Compound	Case	Method	Remark	Result
Si_i in amorphous W4N	relaxed from the largest voids, site-averaged	r2SCAN	this method missed its lab check; a learned potential made the glass; some hops don't start from their lowest state; other atoms move most in some hops; single hops understate the barrier to diffusion	lowest single-hop migration barrier 1.55 eV; solution energy at the saddle point of the lowest-barrier hop, relative to bulk Si 1.95 eV
an extra Cu atom in amorphous Ru80P20	relaxed from the largest voids, mean over sites	RPBE on r²SCAN geometries	the same calculation in r2SCAN missed its lab check; a learned potential made the glass; other atoms move most in some hops; single hops understate the barrier to diffusion	lowest single-hop migration barrier 0.94 eV
Zn_i in amorphous TiN	relaxed from the largest voids, site-averaged	PBEsol on r²SCAN geometries	the same calculation in r2SCAN missed its lab check; a learned potential made the glass; single hops understate the barrier to diffusion	lowest single-hop migration barrier 1.45 eV; solution energy at the saddle point of the lowest-barrier hop, relative to bulk Zn 2.61 eV
Au_i in amorphous TaC	relaxed from the largest voids, site-averaged	PBEsol on r²SCAN geometries	the same calculation in r2SCAN missed its lab check; a learned potential made the glass; the glass settled further at some sites; single hops understate the barrier to diffusion	lowest single-hop migration barrier 1.61 eV; solution energy at the saddle point of the lowest-barrier hop, relative to bulk Au 1.86 eV
W_i in amorphous Ru80P20	relaxed from the largest voids, site-averaged	r2SCAN	this method missed its lab check; a learned potential made the glass; some hops don't start from their lowest state; single hops understate the barrier to diffusion	lowest single-hop migration barrier 1.44 eV
In_i in amorphous Ta2N	relaxed from the largest voids, site-averaged	PBEsol on r²SCAN geometries	the same calculation in r2SCAN missed its lab check; a learned potential made the glass; other atoms move most in some hops; single hops understate the barrier to diffusion	lowest single-hop migration barrier 1.91 eV; solution energy at the saddle point of the lowest-barrier hop, relative to bulk In 3.05 eV
Mo_i in amorphous Ta50Si20N30	relaxed from the largest voids, site-averaged	RPBE on r²SCAN geometries	the same calculation in r2SCAN missed its lab check; a learned potential made the glass; the glass settled further at some sites; a lower path may be missing; single hops understate the barrier to diffusion	lowest single-hop migration barrier 1.84 eV; solution energy at the saddle point of the lowest-barrier hop, relative to bulk Mo 2.04 eV
Al_i in amorphous Ti47N33O20	relaxed from the largest voids, site-averaged	RPBE on r²SCAN geometries	the same calculation in r2SCAN missed its lab check; a learned potential made the glass; single hops understate the barrier to diffusion	lowest single-hop migration barrier 1.06 eV; solution energy at the saddle point of the lowest-barrier hop, relative to bulk Al 1.46 eV
Si_i in amorphous Ta36Si14N50	relaxed from the largest voids, site-averaged	RPBE on r²SCAN geometries	the same calculation in r2SCAN missed its lab check; a learned potential made the glass; some hops don't start from their lowest state; the glass settled further at some sites; single hops understate the barrier to diffusion	lowest single-hop migration barrier 1.06 eV; solution energy at the saddle point of the lowest-barrier hop, relative to bulk Si 1.85 eV
Ti_i in amorphous Ti47N33O20	relaxed from the largest voids, site-averaged	PBEsol on r²SCAN geometries	the same calculation in r2SCAN missed its lab check; a learned potential made the glass; single hops understate the barrier to diffusion	lowest single-hop migration barrier 1.40 eV; solution energy at the saddle point of the lowest-barrier hop, relative to bulk Ti 0.18 eV
Ir_i in amorphous W50Si20N30	relaxed from the largest voids, site-averaged	RPBE on r²SCAN geometries	the same calculation in r2SCAN missed its lab check; a learned potential made the glass; single hops understate the barrier to diffusion	lowest single-hop migration barrier 1.30 eV; solution energy at the saddle point of the lowest-barrier hop, relative to bulk Ir 1.67 eV
Rh_i in amorphous Ta2N	relaxed from the largest voids, site-averaged	r2SCAN	this method missed its lab check; a learned potential made the glass; other atoms move most in some hops; single hops understate the barrier to diffusion	lowest single-hop migration barrier 1.67 eV; solution energy at the saddle point of the lowest-barrier hop, relative to bulk Rh 0.91 eV
Pd_i in amorphous WN	relaxed from the largest voids, site-averaged	r2SCAN	this method missed its lab check; a learned potential made the glass; the glass settled further at some sites; other atoms move most in some hops; single hops understate the barrier to diffusion	lowest single-hop migration barrier 1.45 eV; solution energy at the saddle point of the lowest-barrier hop, relative to bulk Pd 2.33 eV
an extra Mo atom in amorphous Ti47N33O20	relaxed from the largest voids, mean over sites	r2SCAN	this method missed its lab check; a learned potential made the glass; the glass settled further at some sites; other atoms move most in some hops; single hops understate the barrier to diffusion	lowest single-hop migration barrier 1.57 eV; solution energy at the saddle point of the lowest-barrier hop, relative to bulk Mo 3.00 eV
Bi_i in amorphous Ti42C17N41	relaxed from the largest voids, site-averaged	r2SCAN	this method missed its lab check; a learned potential made the glass; the glass settled further at some sites; single hops understate the barrier to diffusion	lowest single-hop migration barrier 1.96 eV; solution energy at the saddle point of the lowest-barrier hop, relative to bulk Bi 3.72 eV
Ir_i in amorphous Ti37Al27C36	relaxed from the largest voids, site-averaged	RPBE on r²SCAN geometries	the same calculation in r2SCAN missed its lab check; a learned potential made the glass; single hops understate the barrier to diffusion	lowest single-hop migration barrier 0.81 eV; solution energy at the saddle point of the lowest-barrier hop, relative to bulk Ir -0.55 eV
Ge_i in amorphous TaN	relaxed from the largest voids, site-averaged	RPBE on r²SCAN geometries	the same calculation in r2SCAN missed its lab check; a learned potential made the glass; the glass settled further at some sites; some hops don't start from their lowest state; single hops understate the barrier to diffusion	lowest single-hop migration barrier 2.53 eV; solution energy at the saddle point of the lowest-barrier hop, relative to bulk Ge 3.94 eV
Y_i in amorphous W2N	relaxed from the largest voids, site-averaged	PBEsol on r²SCAN geometries	the same calculation in r2SCAN missed its lab check; a learned potential made the glass; a lower path may be missing; the glass settled further at some sites; single hops understate the barrier to diffusion	lowest single-hop migration barrier 2.55 eV; solution energy at the saddle point of the lowest-barrier hop, relative to bulk Y 0.70 eV
Ir_i in amorphous TiN	relaxed from the largest voids, site-averaged	PBEsol on r²SCAN geometries	the same calculation in r2SCAN missed its lab check; a learned potential made the glass; single hops understate the barrier to diffusion	lowest single-hop migration barrier 2.37 eV; solution energy at the saddle point of the lowest-barrier hop, relative to bulk Ir 3.18 eV
Ag_i in amorphous Ta50Si20N30	relaxed from the largest voids, site-averaged	PBEsol on r²SCAN geometries	the same calculation in r2SCAN missed its lab check; a learned potential made the glass; the glass settled further at some sites; single hops understate the barrier to diffusion	lowest single-hop migration barrier 2.01 eV; solution energy at the saddle point of the lowest-barrier hop, relative to bulk Ag 3.03 eV
an extra Sb atom in amorphous Zr61Ni39	relaxed from the largest voids, mean over sites	PBEsol on r²SCAN geometries	the same calculation in r2SCAN missed its lab check; a learned potential made the glass; single hops understate the barrier to diffusion	lowest single-hop migration barrier 1.27 eV
Ag_i in amorphous TaN	relaxed from the largest voids, site-averaged	RPBE on r²SCAN geometries	the same calculation in r2SCAN missed its lab check; a learned potential made the glass; the glass settled further at some sites; single hops understate the barrier to diffusion	lowest single-hop migration barrier 2.62 eV; solution energy at the saddle point of the lowest-barrier hop, relative to bulk Ag 4.36 eV
an extra Mg atom in amorphous Ta36Si14N50	relaxed from the largest voids, mean over sites	RPBE on r²SCAN geometries	the same calculation in r2SCAN missed its lab check; a learned potential made the glass; some hops end in hardly any well; the glass settled further at some sites; single hops understate the barrier to diffusion	lowest single-hop migration barrier 2.10 eV; solution energy at the saddle point of the lowest-barrier hop, relative to bulk Mg 1.56 eV
an extra Na atom in amorphous Ta2N	relaxed from the largest voids, mean over sites	r2SCAN	this method missed its lab check; a learned potential made the glass; the glass settled further at some sites; a lower path may be missing; single hops understate the barrier to diffusion	lowest single-hop migration barrier 2.53 eV; solution energy at the saddle point of the lowest-barrier hop, relative to bulk Na 3.95 eV
Ru_i in amorphous Ti42Si8N50	relaxed from the largest voids, site-averaged	r2SCAN	this method missed its lab check; a learned potential made the glass; some hops end in hardly any well; single hops understate the barrier to diffusion	lowest single-hop migration barrier 0.94 eV; solution energy at the saddle point of the lowest-barrier hop, relative to bulk Ru 1.66 eV
W_i in amorphous Ta4N5	relaxed from the largest voids, site-averaged	r2SCAN	this method missed its lab check; a learned potential made the glass; the glass settled further at some sites; single hops understate the barrier to diffusion	lowest single-hop migration barrier 1.89 eV; solution energy at the saddle point of the lowest-barrier hop, relative to bulk W 3.32 eV
an extra Mg atom in amorphous TaN	relaxed from the largest voids, mean over sites	PBEsol on r²SCAN geometries	the same calculation in r2SCAN missed its lab check; a learned potential made the glass; the glass settled further at some sites; some hops end in hardly any well; single hops understate the barrier to diffusion	lowest single-hop migration barrier 1.84 eV; solution energy at the saddle point of the lowest-barrier hop, relative to bulk Mg 1.90 eV
an extra Cu atom in amorphous Ru37Ta37N26	relaxed from the largest voids, mean over sites	r2SCAN	this method missed its lab check; a learned potential made the glass; single hops understate the barrier to diffusion	lowest single-hop migration barrier 1.12 eV; solution energy at the saddle point of the lowest-barrier hop, relative to bulk Cu 2.33 eV
Al_i in amorphous Ru50Ta50	relaxed from the largest voids, site-averaged	PBEsol on r²SCAN geometries	the same calculation in r2SCAN missed its lab check; a learned potential made the glass; single hops understate the barrier to diffusion	lowest single-hop migration barrier 1.33 eV
an extra Rh atom in amorphous Cu50Ta50	relaxed from the largest voids, mean over sites	PBEsol on r²SCAN geometries	the same calculation in r2SCAN missed its lab check; a learned potential made the glass; single hops understate the barrier to diffusion	lowest single-hop migration barrier 1.24 eV
an extra P atom in amorphous Ta2N	relaxed from the largest voids, mean over sites	r2SCAN	this method missed its lab check; a learned potential made the glass; the glass settled further at some sites; other atoms move most in some hops; single hops understate the barrier to diffusion	lowest single-hop migration barrier 2.08 eV; solution energy at the saddle point of the lowest-barrier hop, relative to bulk P 0.13 eV
Au_i in amorphous Ni50Zr50	relaxed from the largest voids, site-averaged	PBEsol on r²SCAN geometries	the same calculation in r2SCAN missed its lab check; a learned potential made the glass; other atoms move most in some hops; single hops understate the barrier to diffusion	lowest single-hop migration barrier 1.18 eV